{"formula": "amorphous InGaZnO4 of low density (5.24 g/cm³)", "case": "O atom (bonded to 2 In, 1 Ga and 1 Zn at 1.86 to 2.19 Å), defect-free, quenched sample 5", "xc": "LAK on r2SCAN geometries", "remark": "such values missed their lab check; a learned potential made the glass", "¹⁷O quadrupolar coupling constant C_Q [MHz]": 3.06}